Computed values

Within r2SCAN meta-GGA, La-substituted Hf site at the (011) twin boundary of monoclinic-phase HfO2 (substituting for Hf 1.6 Å from the boundary plane, charge -1, one solute atom per 1.13 nm²) (remark: not checked against measurements; no finite-size charge correction; the two grains differ in potential) is found to have a segregation energy E_seg (zero: solute substituting in bulk HfO2, negative: bound) of -1.38 eV.